DFT results

Compound & System & Functional & Remark & Result \\
\hline
non-crystalline In–Ga–Zn oxide with [In]:[Ga]:[Zn] = 4:2:3 & In atom (bonded to 5 O; 3.07 Å from the defect) at an O vacancy with one H 2.8 Å away (charge -1; as H on metal; the missing O was bonded to 3 In; the metals nearest to the vacant site are In at 1.9 Å, In at 2.0 Å, In at 2.5 Å, In at 3.1 Å and In at 3.2 Å) & HSE06 on r2SCAN geometries & such values missed their lab check, which had only other elements; a learned potential made the glass; metals trap two of the electrons, and in HSE06 such forms are almost never as stable as charge +1 & quadrupole coupling C_Q of ¹¹⁵In -236 MHz \\
non-crystalline In-Ga oxide of metal composition In:Ga = 1:2 & In atom (bonded to 5 O; 2.63 Å from the defect) at interstitial H (charge -1; as a hydroxyl; nearest metals Ga at 2.4 Å, Ga at 2.4 Å, Ga at 2.5 Å, In at 2.6 Å and Ga at 3.1 Å) & r²SCAN & such values missed their lab check, which had only other elements; a learned potential made the glass; metals trap two of the electrons, and in HSE06 such forms are almost never as stable as charge +1; includes a lasting rearrangement of the glass & quadrupole coupling C_Q of ¹¹⁵In 74 MHz; field-gradient asymmetry η 0.37 \\
non-crystalline In-Zn oxide of metal composition In:Zn = 1:1 & In atom (bonded to 6 O and 1 H; to 6 O without the defect; 2.07 Å from the defect) at an O vacancy holding two H (charge 0; as two H on metals; the missing O was bonded to 2 In and 2 Zn; nearest metals Zn at 2.0 Å, In at 2.1 Å, Zn at 2.5 Å, In at 2.7 Å and In at 3.4 Å) & LAK on r2SCAN geometries & such values missed their lab check, which had only other elements; a learned potential made the glass; the structure isn't a minimum in HSE06 & quadrupole coupling C_Q of ¹¹⁵In -228 MHz \\
amorphous In-Ga oxide (In:Ga = 1:5) & In atom (bonded to 6 O; 2.92 Å from the defect) at interstitial H (charge +1; as a hydroxyl; nearest metals Ga at 2.5 Å, Ga at 2.6 Å, In at 2.8 Å, Ga at 2.8 Å and In at 2.9 Å) & LAK on r2SCAN geometries & such values missed their lab check, which had only other elements; a learned potential made the glass & quadrupole coupling C_Q of ¹¹⁵In -261 MHz \\
amorphous In-Ga-Zn oxide (In:Ga:Zn = 2:1:3) & In atom (bonded to 3 O and 1 H; to 4 O without the defect; 1.88 Å from the defect) at an O vacancy holding one H (charge +1; as H on metal; the missing O was bonded to 2 In and 2 Zn; nearest metals Zn at 2.0 Å, In at 2.1 Å, In at 2.4 Å, Zn at 2.5 Å and Zn at 3.5 Å) & HSE06 on r2SCAN geometries & such values missed their lab check, which had only other elements; a learned potential made the glass & quadrupole coupling C_Q of ¹¹⁵In 254 MHz \\
non-crystalline In–Ga–Zn oxide with [In]:[Ga]:[Zn] = 3:2:1 & In atom (bonded to 6 O; 2.77 Å from the defect) at interstitial H (charge +1; as a hydroxyl; nearest metals Ga at 2.5 Å, In at 2.6 Å, In at 2.7 Å, In at 2.8 Å and In at 2.8 Å) & LAK on r2SCAN geometries & such values missed their lab check, which had only other elements; a learned potential made the glass & quadrupole coupling C_Q of ¹¹⁵In -184 MHz \\
non-crystalline In–Ga–Zn oxide with [In]:[Ga]:[Zn] = 2:3:1 & In atom (with a share of the trapped electrons; neighbours O at 2.17, 2.17, 2.18 and 2.34 Å; nearest metal In at 2.80 Å; 4.26 Å from the defect) at an O vacancy holding one H (charge -1; as H on metal; the missing O was bonded to 3 In and 1 Ga; nearest metals Ga at 2.0 Å, In at 2.3 Å, In at 2.3 Å, In at 2.4 Å and Ga at 2.8 Å) & HSE06 on r2SCAN geometries & such values missed their lab check, which had only other elements; a learned potential made the glass; it may ionize in a larger cell; metals trap two of the electrons, and in HSE06 such forms are almost never as stable as charge +1; includes a lasting rearrangement of the glass & quadrupole coupling C_Q of ¹¹⁵In -227 MHz; field-gradient asymmetry η 0.62 \\
amorphous In2O3 (a-In2O3) & In atom (bonded to 6 O; to 5 O without the defect; 2.82 Å from the defect) at interstitial H (charge +1; as a hydroxyl; nearest metals In at 2.6 Å, In at 2.6 Å, In at 2.6 Å, In at 2.7 Å and In at 2.8 Å) & LAK on r2SCAN geometries & such values missed their lab check, which had only other elements; a learned potential made the glass & quadrupole coupling C_Q of ¹¹⁵In 203 MHz \\